First-principles data

* stannite-type SnHgCu$_2$Se$_4$, Zn$_\text{Cu}$, 1 in every 8 substituted: PBEsol calculated E$_{gap}$ (HOMO-LUMO) 0.000 eV
* alpha-AuTi (100), thickness t = 9.9 Å: r2SCAN mean nearest-neighbor separation 2.668 Å, extent of the slab's atomic coordinates along the surface normal 8.317 Å, shortest nearest-neighbor distance 2.643 Å
* SnRhMg$_2$ [No. 194]: HISS (remark: doubtful) density of states N(E) averaged over approximately E$_F$ ± 0.4 eV 0.287 states/eV per atom
* Co$_2$Fe$_3$ [No. 123]: HSE06 density of states N(E) averaged over approximately E$_F$ ± 0.2 eV 0.186 states/eV per atom, spin polarisation of the electronic states near the Fermi level 8.64 %, largest local spin magnetic moment μ$_{spin}$ 3.266 μ_B
* AlAu$_4$ (010) [No. 65], thickness t = 4.9 Å: PBEsol surface energy per unit area 1.08 J/m²
* Co2ZnAl3 [P4/mmm]: PBEsol+DMFT largest paramagnetic-state d-shell local moment at long times 0.230 μ_B, max. d-shell μ$_{inst}$ 1.320 μ_B, quasiparticle mass enhancement factor m*/m$_b$ 1.451
* SnIrSe (001) [No. 14], thickness t = 8.9 Å: LDA vacuum work function 4.95 eV
* PbCa$_2$Br$_6$, Va$_\text{Br}$ (q = 0) (next to 1 Ca and 2 Pb) in a sheet, 27-atom supercell: PBEsol (remark: doubtful) electron affinity χ 4.35 eV
* Al$_2$Zn$_2$Y [No. 139], Va$_\text{Al}$ (q = 0), 25-atom supercell: PBEsol density of states N(E) averaged over approximately E$_F$ ± 0.4 eV 0.373 states/eV per atom
* LaAg8Te6 [R-3], (10-11) surface, 12.6 Å film: HISS density of states N(E) averaged over approximately E$_F$ ± 0.2 eV 0.285 states/eV per atom
* CuAlTe2 [I-42d], Mn substituting for Cu, 1 in 8: vdW-DF2 net magnetic moment of the simulation cell (spin only) 4.069 μ_B, largest local spin magnetic moment μ$_{spin}$ 3.565 μ_B
* MoSrO$_4$ [No. 63]: HSE06 calculated minimum vertical band gap 5.645 eV